DFT results

BiO4P (I41/a, No. 88), (001) surface plane / r2SCAN / surface energy 0.6 J/m²
SSbSeTl (P21/m, No. 11), (001) surface plane / r²SCAN+rVV10 / surface energy 0.2 J/m²
Fe4Co4C (I4/mmm), (112) surface / r2SCAN / surface energy 2.4 J/m²
Co4Fe5Ge (R-3m, No. 166), (10-17) surface plane / r2SCAN / surface energy 2.5 J/m²
BaIr2Ni2O12Rb3 (R3m, No. 160), (10-11) surface plane / r2SCAN / surface energy 0.4 J/m²
BeNa2O2 (P21/c, No. 14), (102) surface plane / r2SCAN / surface energy 0.7 J/m²
B3Ru2 (P63/mmc, No. 194), (11-28) surface plane / r2SCAN / surface energy 3.1 J/m²
CdIn2SnAs4 (I-4), (102) surface / r²SCAN+rVV10 / surface energy 0.7 J/m²
CoCu7 (Fm-3m, No. 225), (111) surface plane / r2SCAN / surface energy 1.6 J/m²
Nb2V4InSn (Pmmn), (001) surface / r2SCAN / surface energy 1.5 J/m²
AlCNW (P63mc, No. 186), (20-21) surface plane / r2SCAN (remark: may be polar) / surface energy 3.0 J/m²
Mg2O4Si (Imma, No. 74), (110) surface plane / r2SCAN / surface energy 0.9 J/m²